Computed values

When Ni2AlP (No. 14) is calculated with r²SCAN, the L* is 76, the a* (CIELAB colour) is 0.00, the b* (CIELAB color) is 6 and the C*_ab is 6.

When MgZrAu2Ga2 (No. 187) is calculated with r²SCAN, the L* is 73, the a* (CIELAB colour) is 6, the b* (CIELAB color) is -3 and the C*_ab is 6.

When ψ-Au3In2 is calculated with r²SCAN, the L* is 87, the a* (CIELAB colour) is 3, the b* (CIELAB color) is -2 and the C*_ab is 3.

When Y3IrAl3GeSi (P-6) is calculated with r²SCAN, the L* is 75, the a* (CIELAB colour) is 1, the b* (CIELAB color) is -1 and the C*_ab is 2.